Simulation summary

Within r2SCAN+SOC, C11H13ClN2O5S [P-1] is found to have a valence spin splitting of 0.00 meV, a valence spin splitting coefficient α of 0.00 eV Å, a conduction spin splitting of 0.00 meV and a conduction spin splitting coefficient α of 0.00 eV Å.
BaBSe3 [P21/c] was studied in r2SCAN+SOC, where its valence spin splitting equals 0.00 meV, its valence spin splitting coefficient α equals 0.00 eV Å, its conduction spin splitting equals 0.00 meV and its conduction spin splitting coefficient α equals 0.00 eV Å.
C15H17N3O5 [P21] was studied in r2SCAN+SOC, where its valence spin splitting equals 0.00 meV and its conduction spin splitting equals 0.00 meV.
Within r2SCAN+SOC, BaNbVO6 [P3] is found to have a valence spin splitting of 0.00 meV and a conduction spin splitting of 15 meV.
C13H21NO4S [C2] was studied in r2SCAN+SOC, where its valence spin splitting equals 0.00 meV and its conduction spin splitting equals 0.00 meV.
Within r2SCAN+SOC, KAtF2 [R-3m] is found to have a valence spin splitting of 0.00 meV, a valence spin splitting coefficient α of 0.00 eV Å, a conduction spin splitting of 0.00 meV and a conduction spin splitting coefficient α of 0.00 eV Å.
Within r2SCAN+SOC, C8H11N3O6S [P-1] is found to have a valence spin splitting of 0.00 meV, a valence spin splitting coefficient α of 0.00 eV Å, a conduction spin splitting of 0.00 meV and a conduction spin splitting coefficient α of 0.00 eV Å.
Ba3In2(AsO4)4 [P21/c] was studied in r2SCAN+SOC, where its valence spin splitting equals 0.00 meV, its valence spin splitting coefficient α equals 0.00 eV Å, its conduction spin splitting equals 0.00 meV and its conduction spin splitting coefficient α equals 0.00 eV Å.
Within r2SCAN+SOC, Rb2AlF5 [P4/mmm] is found to have a valence spin splitting of 0.00 meV, a valence spin splitting coefficient α of 0.00 eV Å, a conduction spin splitting of 0.00 meV and a conduction spin splitting coefficient α of 0.00 eV Å.
C8H18N3OP [P-1] was studied in r2SCAN+SOC, where its valence spin splitting equals 0.00 meV, its valence spin splitting coefficient α equals 0.00 eV Å, its conduction spin splitting equals 0.00 meV and its conduction spin splitting coefficient α equals 0.00 eV Å.
CsKAl2Cl8 [R-3] was studied in r2SCAN+SOC, where its valence spin splitting equals 0.00 meV, its valence spin splitting coefficient α equals 0.00 eV Å, its conduction spin splitting equals 0.00 meV and its conduction spin splitting coefficient α equals 0.00 eV Å.
Within r2SCAN+SOC, Ba3SrGe2O8 [P-3m1] is found to have a valence spin splitting of 0.00 meV, a valence spin splitting coefficient α of 0.00 eV Å, a conduction spin splitting of 0.00 meV and a conduction spin splitting coefficient α of 0.00 eV Å.
SrCdGa4O8 [Imm2] was studied in r2SCAN+SOC, where its valence spin splitting equals 0.00 meV and its conduction spin splitting equals 0.00 meV.
Within r2SCAN+SOC, TlYSe2 [R-3m] is found to have a valence spin splitting of 0.00 meV, a valence spin splitting coefficient α of 0.00 eV Å, a conduction spin splitting of 0.00 meV and a conduction spin splitting coefficient α of 0.00 eV Å.
C12H16Cu2N8 [Fdd2] was studied in r2SCAN+SOC, where its valence spin splitting equals 2 meV and its conduction spin splitting equals 0.00 meV.
Within r2SCAN+SOC, Zr2ON2 [Cm] is found to have a valence spin splitting of 0.00 meV and a conduction spin splitting of 0.00 meV.